LAK on r2SCAN geometries predicts that a Ga atom (bonded to 4 O; 3.91 Å from the defect) at interstitial H (charge +1; as a hydroxyl; nearest metals Ga at 2.5 Å, In at 2.7 Å, Zn at 2.7 Å, In at 2.9 Å and Ga at 2.9 Å) in amorphous mixed oxide of indium, gallium and zinc in the atomic proportions 1:2:1 (remark: such values missed their lab check; a learned potential made the glass; the sign means little, as η is near 1) has a quadrupole coupling C_Q of ⁷¹Ga of -13.2 MHz.
transition-state theory on optB88-vdW//r2SCAN+rVV10 predicts that the reaction [C2H3O2]* + MoCp2H2 → H* + [C2H3O2]MoH(C5H5)2* (MoCp2H2 = bis(cyclopentadienyl)dihydridomolybdenum) at a full inhibitor layer of acetic acid (bound by AcOH → C2H3O2* + ½ H2; 5.6 per nm²), less one molecule per cell, on TiN(100) (clean surface) (1.78 nm² cell, gas at 10 Pa) (remark: not checked against measurements; a spectator ligand has slipped on or left its metal; from a constrained structure, not a true saddle; the constraint may raise the top; with estimated vibrations) has a log10 of the reverse rate constant in s⁻¹ (250 °C) of 3.1.
DFT-r2SCAN gives an O atom (bonded to 3 In; 3.00 Å from the defect) (the higher in shift of 2 such) at interstitial H (charge -1; as H on metal; nearest metals In at 1.8 Å, Ga at 2.7 Å, In at 2.9 Å, Ga at 3.3 Å and Ga at 3.7 Å) in amorphous mixed oxide of indium, gallium and zinc in the atomic proportions 2:2:1 (remark: not checked against measurements; a learned potential made the glass; usually not the lowest form at this charge; includes a lasting rearrangement of the glass; without the cell's charged background, about 0.2 eV higher per unit of positive charge; with the core hole its sign may differ) an initial-state O 1s binding-energy shift (relative to its element's mean in the defect-free film) of -0.32 eV and an initial-state O 1s binding-energy shift (relative to the same atom without the defect) of -0.10 eV.
transition-state theory on r2SCAN+rVV10 (no better than guessing on published processes) predicts that the initial uptake of tetrakis(tert-butoxo)hafnium after the inhibitor (dimethylamino)trimethylsilane (100 Pa; a layer with a one-molecule gap in each cell wherever it stays) on clean copper (111) versus OH-terminated amorphous HfO2 (6.7 OH/nm²) (precursor at 10 Pa) (remark: this method missed its lab check on sticking probabilities; first steps on ideal surfaces, not a film's selectivity; one patch of a glass that a learned potential made; this approach missed its lab check on selectivity; uptake on HfO2 is rough) has a log10 of the uptake rate on Cu(111) over that on HfO2 (150 °C) of 14.3 and a log10 of the uptake rate on Cu(111) over that on HfO2 (250 °C) of 12.6.
LAK on r2SCAN geometries gives a Zn atom (bonded to 4 O; 3.87 Å from the defect) at an O vacancy holding one H (charge +1; as H on metal; the missing O was bonded to 2 In and 2 Zn; nearest metals Zn at 1.8 Å, Zn at 2.3 Å, In at 2.5 Å, In at 2.6 Å and Zn at 2.8 Å) in amorphous In-Zn-O with In:Zn = 1:3 (remark: such values missed their lab check; a learned potential made the glass) a quadrupole coupling C_Q of ⁶⁷Zn of 17.0 MHz.
rev-vdW-DF2 predicts that SiMe3(NEt2) adsorbed on bare Ru(0001) (coverage 0.99 per nm², intact) (remark: the same calculation in r2SCAN+rVV10 missed its lab check) has an adsorption energy (negative if bound) of -1.02 eV.
r2SCAN+rVV10 predicts that the reaction [S]* + Hf(NMe2)4 → NMe2* + [S]Hf(NMe2)3* (Hf(NMe2)4 = tetrakis(dimethylamido)hafnium) at a full inhibitor layer of butanethiol (bound by BuSH → C4H9* + S* + ½ H2; 2.7 per nm²) on pristine W(110) (1.48 nm² cell) (remark: not checked against measurements) has a reaction energy (from the separated reactants to the adsorbed products) of -0.02 eV.
DFT-r2SCAN gives C on O's site next to Cl on O's site in monoclinic ZrO2 in P21/c (charge -1, on the O site with 4 Zr at 2.15 to 2.27 Å and the O site with 3 Zr at 2.05 to 2.16 Å) (remark: such values missed their lab check) an initial-state O 1s binding-energy shift from the perfect crystal (one atom 2.7 Å from the defect's centre) of -0.32 eV, an initial-state O 1s binding-energy shift from the perfect crystal (one atom 2.8 Å from the defect's centre) of -0.19 eV, an initial-state O 1s binding-energy shift from the perfect crystal (one atom 3.0 Å from the defect's centre) of -0.22 eV, an initial-state O 1s binding-energy shift from the perfect crystal (one atom 3.1 Å from the defect's centre, the lower in value of 2 sorts there) of -0.38 eV, an initial-state O 1s binding-energy shift from the perfect crystal (one atom 3.1 Å from the defect's centre, the higher in value of 2 sorts there) of -0.18 eV and an initial-state O 1s binding-energy shift from the perfect crystal (one atom 3.2 Å from the defect's centre) of -0.15 eV.
optB88-vdW//rev-vdW-DF2 predicts that RhCl(CO) adsorbed on Rh(111) precovered with 4.0 I per nm² (1.01 nm² cell) (remark: the same calculation in rev-vdW-DF2 missed its lab check on clean surfaces) has a formation energy (against Rh(s), CH4(g), H2O(g), HCl(g) and H2(g)) of 0.50 eV and a change in adsorption energy from the clean surface (positive if weaker) of 0.25 eV.
r2SCAN on r2SCAN+rVV10 geometries gives tungsten on the niobium sublattice at the 180-degree (11-20) domain wall in R3c-phase LiNbO3 (the Y wall, charge +1, defect at (0.5, 0.5, 0.5) of the non-polar parent's rhombohedral cell, one defect per 82 Å² of wall) (remark: not checked against measurements) a barrier for the same area of wall without the defect of 0.214 eV.
DFT-r2SCAN predicts that the complex formed by a Fe-for-Ga substitution and a Si-for-Ga substitution in wurtzite gallium nitride (charge +1, C1 symmetry, local vibrational mode: the 7th highest of 7, in a phonon gap) has a share of the mode's kinetic energy (on the defect's Si) of 0.41, a share of the mode's kinetic energy (on an N 1.79 Å from the defect's Si) of 0.12, a share of the mode's kinetic energy (on an N 1.77 Å from the defect's Si) of 0.07, a share of the mode's kinetic energy (on an N 1.78 Å from the defect's Si, the higher in share of 2 such) of 0.06, a share of the mode's kinetic energy (on an N 1.78 Å from the defect's Si, the lower in share of 2 such) of 0.04 and an angle of the motion from the c axis (for the defect's Si) of 12 degrees.
B2GP-PLYP-D3(BJ)//ωB97X-D3(BJ) predicts that gaseous SF2Br (name: bromodifluorosulfur) (remark: not checked against measurements) has a vertical ionization energy of 10.37 eV, a vertical electron affinity of 2.50 eV, an adiabatic electron affinity of 3.56 eV and an anion vertical detachment energy of 4.21 eV.
DFT-r2SCAN predicts that phosphorus at the Σ5 (210)[001] symmetric tilt grain boundary in bcc molybdenum (most stable interstitial site, one solute atom per 0.89 nm²) (remark: this method missed its lab check) has a segregation energy from a substitutional site in bulk Mo (negative if bound) of -1.31 eV.
transition-state theory on r2SCAN-D4//PBE0-D3(BJ) predicts that the gas-phase reaction Fe(Me-amd)3 + H2O → Fe(OH)(Me-amd)2 + HMe-amd (Me-amd: N,N'-dimethylacetamidinato) (remark: not checked against measurements; the saddle lies below the separated products; a ground state's spin is unsure; the barrier from the reactants' complex may be much higher) has a log10 of the rate per molecule in s⁻¹ under 100 Pa of the co-reactant (200 °C) of 1.0, a log10 of the rate per molecule in s⁻¹ under 100 Pa of the co-reactant (300 °C) of 1.0 and a log10 of the rate per molecule in s⁻¹ under 100 Pa of the co-reactant (400 °C) of 1.0.
HISS predicts that low-density amorphous InGaZnO4 (4.75 g/cm³) with one O atom replaced by N (at an O site originally bonded to Ga at 1.82 Å, In at 2.15 Å, In at 2.16 Å) (remark: a learned potential made the glass; not checked against measurements, and a related check on crystals missed; a single hole may be bound too weakly; one site in one model) has a transition level below conduction band (+1/0) of 2.44 eV, a transition level below conduction band (0/-1) of 0.90 eV, a transition level above valence band (+1/0) of 1.11 eV and a transition level above valence band (0/-1) of 2.65 eV.
PBEsol on HSE06 geometries gives a N-for-O substitution in magnesium oxide (MgO) in Fm-3m (charge +1, spin 1, about D3d symmetry) (remark: such values missed their lab check; not corrected for spin contamination) a zero-field splitting D (spin-spin part only) of 25962 MHz and a size of the zero-field splitting E (spin-spin part only) of 0.00 MHz.